gas-phase reaction HfCl3(NHMe) → HfHCl3 + HN=CH2
functional: r2SCAN-D4//PBE0-D3(BJ)
remark: not checked against measurements
enthalpy of reaction at 298 K: 247.0 kJ mol⁻¹

F-43m InP host with silicon incorporated at 1.56% of the indium lattice positions (3.1×10²⁰ cm⁻³), neutral dopants in a periodic supercell, lattice constants fixed at the undoped r2SCAN+rVV10 values, without SOC
functional: TASK on r2SCAN geometries
remark: the same calculation in HSE06 missed its lab check
optical band gap widening of the undoped host with the same number of electrons in the rigid-band model: 0.712 eV
m*_e,opt of the undoped host in the RBA at matched carrier density: 0.267 m_e
unscreened intraband plasma energy ħω_p of the dopant-free host with the Fermi level rigidly shifted to the same electron density: 1.26 eV

adsorption structure of H2S on unterminated cubic TaN(100), distorted, molecularly adsorbed at 0.65 per nm²
functional: rev-vdW-DF2
remark: the same calculation in r2SCAN+rVV10 missed its lab check; the thin slab distorts; the surface is metastable, as it has a lower form; at best metastable, as a reacted form is lower in r2SCAN+rVV10
adsorption energy (negative if bound): -0.81 eV

bare W(110) slab, reaction SiH(NMe2)3 → SiH(NMe2)2* + NMe2* (SiH(NMe2)3 = tris(dimethylamino)silane) at a full inhibitor layer of (dimethylamino)trimethylsilane (bound by SiMe3(NMe2) → SiC5H14N* + ½ H2; 2.0 per nm²), 1.48 nm² supercell, gas pressure 10 Pa
functional: transition-state theory on optB88-vdW//r2SCAN+rVV10
remark: not checked against measurements; an unconfirmed saddle; other bonds change too; the inhibitors move aside, over an unknown barrier; the product can fall back, so it assumes a further step that takes 1 s; with estimated vibrations
log10 of the net rate per site in s⁻¹ at 150 °C, ignoring competing reactions: -25.5
log10 of the net rate per site in s⁻¹ at 250 °C, ignoring competing reactions: -23.9
log10 of the net rate per site in s⁻¹ at 350 °C, ignoring competing reactions: -22.8

the reaction Al(CH3)F* → Al(CH3)* + F* on Al/Rh-terminated RhAl(110)
functional: RPBE//rev-vdW-DF2
remark: this method puts whole depositions too far uphill
reaction energy with each species adsorbed separately: 0.59 eV

a-GaZnO (Ga:Zn = 1:5), O atom (bonded to 1 Ga and 3 Zn; 3.22 Å from the defect) at an O vacancy holding two H (charge +2; as one H on metal and a hydroxyl; the missing O was bonded to 4 Zn; nearest metals Zn at 2.1 Å, Zn at 2.2 Å, Zn at 2.3 Å, Zn at 2.8 Å and Zn at 3.7 Å)
functional: LAK on r2SCAN geometries
remark: such values missed their lab check; a learned potential made the glass
¹⁷O quadrupolar coupling constant C_Q: -2.65 MHz

gas-phase reaction GeH3(NiPr2) → GeH3(NHiPr) + propene
functional: PBE0-D3(BJ)
remark: not checked against measurements
enthalpy of reaction at 298 K: 70.0 kJ mol⁻¹
entropy of reaction, ΔS_rxn (T = 298 K, P = 1 bar): 187 J/(mol K)

monoclinic hafnium oxide, molybdenum substitutional on hafnium (Mo_Hf), charge +1, spin 1/2, about C1 symmetry, nucleus: Hf with 7 O at 2.03 to 2.24 Å, 3.29 Å from the atom with the most spin
functional: r2SCAN on HSE06 geometries
net spin within the atom's Voronoi cell: 0.001 electrons

the second intermediate in the aqueous cleavage of the Si-O bond of Si(OH)3-OSiH3 (a cluster model of SiO2) by HF with acetic acid, 3 further explicit waters, etchant at 1 mol/L, its parts already together, associative path; at this point: adduct
functional: ωB97M-V/SMD//B3LYP-D4
remark: a structure keeps a stray imaginary mode
bond order (Wiberg) of the Si–O linkage to the departing fragment: 0.68
q_IAO(central Si): 1.92 e
IAO atomic charge on the departing O atom: -1.03 e
new-bond Si–F Wiberg index: 0.51

β-Si3N4(0001) substrate with reactive-site densities of 6.0 NH2/nm² and 6.0 NH/nm², reaction N-SiCl3* + H → N-SiCl2* + HCl (ligand's removal by a hydrogen atom; following N-H* + SiCl4 → N-SiCl3* + HCl; the grafted Si is bonded to one NH of the surface), 1.50 nm² supercell
functional: rev-vdW-DF2//r2SCAN+rVV10
remark: not checked against measurements; a lower path may exist
surface reaction barrier from the adsorbed reactant, E_act: 0.41 eV
E_TS − E(separated reactants): 0.29 eV
reverse barrier from the adsorbed products: 0.40 eV
overall activation energy, largest rise from any state to a later one, with desorption included: 0.41 eV

gas-phase reaction Fe(dmap)2 + H2O → Fe(OH)(dmap) + Hdmap, dmap: 1-dimethylamino-2-propoxo
functional: PBE0-D3(BJ)
remark: not checked against measurements; the saddle lies below the separated products; a ground state's spin is unsure; the reactants first form a complex; the barrier from the reactants' complex may be much higher
single-step enthalpy of the transition state relative to separated reactants at 298 K: -30.3 kJ mol⁻¹
entropy change from separated reactants to the transition state of one step (298 K, 1 bar): -159 J/(mol K)

am-InGaZnO4 with a surface OH concentration of 6.9 per nm², N atom (bonded to 2 C and Si; accepting an H bond from O) of intact adsorbed SiMe2(NMe2)2, θ = 0.86 nm⁻²
functional: r2SCAN+rVV10
remark: one small patch, and a learned potential made the glass; the surface is metastable, as it has a lower form; a bond of the surface opens
N–C bond length: 1.47 Å
N–Si bond length: 1.75 Å
length of the hydrogen bond accepted from oxygen, measured between H and the acceptor: 1.73 Å
height z (z = 0 at the top heavy atom of the adsorbate-free surface): 2.1 Å

SiO2 in the amorphous state, reaction Si-O + H2S → Si-SH + H-O of one molecule with one Si-O bond, transition state for attack on a representative 1.62 Å Si–O bond, attacked Si coordinated by 4 O, leaving O by 2 Si at 128° to that bond
functional: r2SCAN+rVV10
remark: a learned potential made the glass
Bader atomic charge Q of the attacked silicon centre: 3.16 e
Bader charge of the leaving oxygen: -1.53 e
net Bader charge on the reacting molecule's S: -0.48 e
q_Bader(transferred H): 0.51 e

gas-phase protolysis TiCpCl3 + CH3OH → Ti(CH3O)CpCl2 + HCl
functional: ωB97M-V//ωB97X-D3(BJ)
κ_Eck at 100 °C for the highest-lying TS: 1.1
κ_Eck at 200 °C for the highest-lying TS: 1
κ_Eck at 300 °C for the highest-lying TS: 1
κ_Eck at 400 °C for the highest-lying TS: 1

an isolated pair of neutral Kr and Xe atoms, lowest electronic state found, head-on collision, by centre-of-mass energy
functional: scalar-relativistic Hartree-Fock
remark: the same calculation in r2SCAN missed its lab check on noble gases' repulsion below 80 eV
minimum interatomic separation R_min in a collision at 1 eV: 2.932 Å
minimum interatomic separation R_min in a collision at 3 eV: 2.552 Å
minimum interatomic separation R_min in a collision at 10 eV: 2.116 Å
minimum interatomic separation R_min in a collision at 30 eV: 1.699 Å
minimum interatomic separation R_min in a collision at 100 eV: 1.284 Å
minimum interatomic separation R_min in a collision at 300 eV: 0.966 Å

gallium arsenide in F-43m, ordered alloy with Mg substituting for 1 of 8 Ga atoms, Ga7MgAs8 (F-43m), uncharged cell, pure shear stress on (111) along [11-2], other stresses zero
functional: RPBE
remark: not checked against measurements; earlier instabilities weren't tested
ideal shear strength τ_max (first peak of true stress vs. strain): 4.14 GPa
engineering shear strain γ_m corresponding to the stress maximum: 30.2 %
relative change in theoretical shear strength compared with the undoped material: -21.8 %